Ba2CaWN4 (space group Fddd)
functional: r2SCAN
energy spacing of the two uppermost valence bands: 0.00 eV

CuMg2TeO6 (space group P1)
functional: r2SCAN+U
absolute local spin moment on Cu including SOC: 0.72 μ_B

LiSrIBr2 (space group P2_1/m)
functional: r2SCAN+rVV10
electron effective mass: 0.48 m₀

NbCu3 (space group Pmmn)
functional: r2SCAN
number of electrons in occupied 4d states per Nb atom: 4.7
occupied Nb 4d band center relative to the Fermi level: -2.68 eV
number of electrons in occupied 3d states per Cu atom: 9.6
occupied Cu 3d band center relative to the Fermi level: -3.51 eV